Simulation summary

According to r2SCAN ΔSCF on r2SCAN+rVV10 geometries, a surface Ga atom (bonded to 5 O, and to F of the adsorbate; 1.6 Å below the adsorbate-free surface's top heavy atom) beside reacted NF3 (split into NO (with O from the slab, with no bond to the surface) and 3 × F (on Ga)) on pristine (010) facet of β-phase Ga2O3 (surface concentration Γ = 0.73 nm⁻²) (remark: its lab check passed, but had no case like this; the surface is metastable, as it has a lower form; other products may be lower) has a Ga 2p3/2 CLS relative to the substrate component of 0.53 eV, a ΔBE_initial(Ga 2p3/2) vs. substrate peak of 0.37 eV and a Ga 2p3/2 XPS shift due to final-state effects, measured from the substrate's own peak of 0.16 eV.